CHGNet 0.3.0 (machine-learned potential) gives Co2Al13Cd [Amm2, No. 38] (+1% biaxial strain in the (001) plane) (remark: doubtful: it relaxed to a cell whose proportions differ from the given one's by over 8%) an energy relative to the unstrained cell of 0.702 meV/atom and a mean in-plane stress, positive in tension of 0.654 GPa.
PBEsol predicts that SrLi [Pm-3m, No. 221] has a volume of 37 Å³ per atom.
r2SCAN gives Sc3Y2GaN6 [R3, No. 146] a lowest optical phonon at the zone centre (negative if imaginary) of 125.1 cm⁻¹, a mean electronic relative permittivity of 6.345, a long-wavelength refractive index (mean over directions) of 2.519 and a birefringence (extraordinary less ordinary index) of 0.126.
SevenNet-l3i5 (machine-learned potential) predicts that FeCoPtNi [Pmmm] has a volume of 12 Å³ per atom.
PBE gives Cs2Pb2Cl3I3 [Pmm2, No. 25] a volume of 45 Å³ per atom.
PBE+D3(BJ) predicts that zinc-blende CdTe (+1.2% biaxial strain in the (001) plane) has a lowest optical phonon at the zone centre (negative if imaginary) of 143.3 cm⁻¹.
AM05 gives SnGe3SeTe3 [Cm, No. 8] (+2% biaxial strain in the (001) plane, other dimensions held) (remark: doubtful) a mean electron mass of 0.22 electron masses.
PBE+U predicts that Ca5V2BiO10 [P1, No. 1] has a lattice constant a of 5.330 Å, a lattice constant b of 5.469 Å and a lattice constant c of 9.307 Å.
r2SCAN gives SbBN2 [R3m] (-2.4% biaxial strain in the (0001) plane) a density of states within about 0.2 eV of the Fermi level of 0.199 states/eV per atom, a mean Fermi velocity of 5.399 10⁵ m/s, an energy relative to the unstrained cell of 21.39 meV/atom and a mean in-plane stress, positive in tension of -14.29 GPa.
PET-OMat-S (machine-learned potential) predicts that SnTe2 [Fd-3m, No. 227] has a volume of 33 Å³ per atom.
PBEsol gives hexagonal Li3P [P63/mmc, No. 194] (remark: without LO-TO splitting) a top optical phonon of 492 cm⁻¹.
PBEsol predicts that Pt6GeSi2 [P-6] (+1% uniaxial strain along [0001]) has a volume of 15 Å³ per atom.
TPSS predicts that orthorhombic perovskite BaPbO3 has a calculated smallest direct gap of 0.282 eV.
PBE+D3(BJ) gives ordered SnS0.5Se1.5 [P-3m1, No. 164] (P-3m1 order with 25% unlike pairs) a density of 5.676 g/cm³, a mean distance to the nearest neighbour of 2.689 Å, a lattice constant a of 3.801 Å and a lattice constant c of 23.68 Å.
SevenNet-l3i5 (machine-learned potential) gives Pb2HfTiO6 [Pmm2, No. 25] a lowest optical phonon at the zone centre (negative if imaginary) of -70.60 cm⁻¹.
PBEsol gives a sheet of HfSSe (+2% biaxial strain in its plane) an ionization potential of 5.9 eV.
PBE predicts that double perovskite Cs2AgSbCl6 has an energy of formation of -1.3 eV per atom.
LDA predicts that In3GaAl2N6 [P3m1] (remark: doubtful: it includes the strain energy of another functional's geometry) has an energy of formation of -0.7 eV per atom.
r2SCAN gives BaLaAlO4 [I4mm] a lowest optical phonon at the zone centre (negative if imaginary) of 106.2 cm⁻¹.
SevenNet-l3i5 (machine-learned potential) gives CdMnTe2 [Cm, No. 8] (-1.5% uniaxial strain along [100]) a volume of 34 Å³ per atom.
EAM (force field) predicts that TiTaMo [Imma, No. 74] has a lowest optical phonon at the zone centre (negative if imaginary) of -80.65 cm⁻¹.
PBEsol predicts that NiCo2As2Cl2 [Cm, No. 8] (+2.25% shear strain between [010] and [001]) has a mean distance to the nearest neighbour of 2.208 Å, a shortest distance from As to its first shell of neighbours of 2.166 Å and a longest distance from As to its first shell of neighbours of 2.458 Å.
Stillinger-Weber (force field) gives CdZn5S3Se3 [Cm, No. 8] (-0.5% biaxial strain in the (001) plane) a volume of 22 Å³ per atom.
PBE0@PBE gives a sheet of HfSn3Se6S2 (+0.75% biaxial strain in its plane) an ionization potential of 7.0 eV.